DFT results

compound	symmetry	case	method	remark	result
rs-GaN with 12.5 cation% Li and 25 cation% Zr	-	stress-free, one quasi-random Ga30Zr12Li6N48 cell	HSE06 on r2SCAN+rVV10 geometries	the same calculation in r2SCAN+rVV10 missed its lab check	total energy relative to the wurtzite structure 318.7 meV per formula unit
β-Si3N4	P63/m	C on N's site next to interstitial H, on the N site with 3 Si neighbours at a mean 1.74 Å, net spin 1 μB at charge -1 and 0 μB at charge -2, in a metastable form at charge -1	r2SCAN	one charge is never the lowest (negative U); the pair isn't bound at some charges; one vibration describes it poorly; such barriers missed their lab check, and real ones can be far lower	classical barrier for electron capture at charge state -1 (configuration-coordinate diagram) 0.18 eV